| crystal | method | remark | hopping diffusion barrier in the second easiest direction [eV] |
|---|---|---|---|
| one Os atom adsorbed on bare NiSi(010) (Pnma, b < a and b < c) | r²SCAN+rVV10 | this method missed its lab check on barriers; probably depends on the cell's size; the thin slab distorts; the surface is metastable, as it has a lower form | 2.464 |